First-principles data

HSE06-D3(BJ)//r2SCAN+rVV10 run on amorphous HfO2 with 6.7 OH per nm², reaction Mo(cht)(CO)3 → Mo(cht)(CO)2* + CO (Mo(cht)(CO)3 = tricarbonyl(cycloheptatriene)molybdenum), 1.19 nm² cell (remark: r2SCAN+rVV10 missed its lab check on barriers; one patch of a glass that a learned potential made; the saddle may be that of another motion) finished: activation barrier (from the adsorbed state) = 1.59 eV, transition-state energy (relative to the separated reactants) = 0.20 eV